Crystal  Space group  System  Theory  Remark  Result
HfZrO4  No. 7  interstitial nitrogen atom (N_i), spin magnetic moments of 1 and 0 μB in charge states +4 and +3, respectively, metastable in charge state +3  DFT-r2SCAN  one charge is never the lowest (negative U); one charge would lose its carrier to a band; such barriers missed their lab check, and real ones can be far lower  classical capture barrier from the configuration-coordinate curves (electron capture at charge +4) 1.66 eV
bixbyite In2O3  -  osmium-on-indium substitution (OsIn), 6-fold O-coordinated In site, mean distance 2.18 Å, total magnetic moment 3 μB for q = +2 and 2 μB for q = +1  DFT-r2SCAN  from an extrapolated curve; such barriers missed their lab check, and real ones can be far lower  classical capture barrier from the configuration-coordinate curves (electron capture at charge +2) 0.10 eV; Marcus capture barrier (electron capture at charge +2) 0.11 eV
monoclinic HfO2  P21/c  vacancy of O next to a vacancy of O, on the O site with 3 Hf neighbours at a mean 2.08 Å and the O site with 3 Hf neighbours at a mean 2.08 Å, net spin 1 μB at charge +3 and 0 μB at charge +2  DFT-r2SCAN  the pair isn't bound at some charges; the host also self-traps holes; such barriers missed their lab check, and real ones can be far lower  classical capture barrier from the configuration-coordinate curves (hole capture at charge +2) 1.25 eV; Marcus capture barrier (hole capture at charge +2) 0.74 eV
wurtzite GaN  P63mc  Fe on Ga's site next to a vacancy of Ga, net spin 5 μB at charge -1 and 6 μB at charge -2  DFT-r2SCAN  may be a broken-symmetry spin state; the spin is unsure; a lower electronic state was found; the carrier's state changes on the way, so the curve is extrapolated; such barriers missed their lab check, and real ones can be far lower  classical capture barrier from the configuration-coordinate curves (electron capture at charge -1) 0.09 eV; Marcus capture barrier (electron capture at charge -1) 0.12 eV
low quartz (SiO2)  -  hydrogen-phosphorus pair (H_i–P_Si), μ_tot(q = 0) = 0 μB, μ_tot(q = -1) = 1 μB  DFT-r2SCAN  one charge is never the lowest (negative U); one vibration describes it poorly; from an extrapolated curve; such barriers missed their lab check, and real ones can be far lower  classical capture barrier from the configuration-coordinate curves (electron capture at charge 0) 0.61 eV; Marcus capture barrier (electron capture at charge 0) 0.55 eV; Marcus capture barrier (hole capture at charge -1) 1.12 eV
sapphire (Al2O3)  -  nickel-on-aluminum substitution (NiAl), μ_tot(q = -1) = 2 μB, μ_tot(q = -2) = 1 μB  DFT-r2SCAN  from an extrapolated curve; such barriers missed their lab check, and real ones can be far lower  classical capture barrier from the configuration-coordinate curves (electron capture at charge -1) 0.08 eV; Marcus capture barrier (electron capture at charge -1) 0.08 eV
Si  -  zinc-germanium pair (ZnSi–GeSi), μ_tot(q = -1) = 1 μB, μ_tot(q = -2) = 0 μB  DFT-HSE06  the carrier changes its orbital on the way; such barriers missed their lab check, and real ones can be far lower  classical capture barrier from the configuration-coordinate curves (electron capture at charge -1) 0.09 eV; Marcus capture barrier (electron capture at charge -1) 0.13 eV; Marcus capture barrier (hole capture at charge -2) 0.42 eV
zinc-blende SiC  -  ruthenium-on-silicon substitution (RuSi), μ_tot(q = +1) = 1 μB, μ_tot(q = 0) = 0 μB  HISS  such barriers missed their lab check, and real ones can be far lower  classical capture barrier from the configuration-coordinate curves (electron capture at charge +1) 2.26 eV; Marcus capture barrier (electron capture at charge +1) 2.33 eV; Marcus capture barrier (hole capture at charge 0) 0.54 eV
β-Si3N4  P63/m  C on N's site next to interstitial H, on the N site with 3 Si neighbours at a mean 1.74 Å, net spin 1 μB at charge -1 and 0 μB at charge -2, in a metastable form at charge -2  DD-r2SCAN  one charge is never the lowest (negative U); the pair isn't bound at some charges; such barriers missed their lab check, and real ones can be far lower  classical capture barrier from the configuration-coordinate curves (electron capture at charge -1) 0.12 eV; Marcus capture barrier (electron capture at charge -1) 0.12 eV